compound; symmetry; functional; remark; formation enthalpy [eV/atom]
Ag1 In1 Sn1; No. 46; LDA; doubtful: it includes the strain energy of another functional's geometry; -0.02
Li1 Rh1 Se2; No. 160; PBEsol; -; -0.70